[PBEsol ΔSCF on r²SCAN+rVV10 geometries] aminated monoclinic HfO2(001), with 3.8 bridging NH2 and 3.8 bridging OH per nm², surface Hf atom (bonded to 5 O and N, and to O of the adsorbate; 1.3 Å below the adsorbate-free surface's top heavy atom) beside intact adsorbed RuO4, coverage 0.95 per nm² (remark: its lab check passed, but had no case like this; the surface is metastable, as it has a lower form; less sure for a transition metal in a compound): E_B(Hf 4f7/2) − E_B(substrate Hf 4f7/2) = -0.16 eV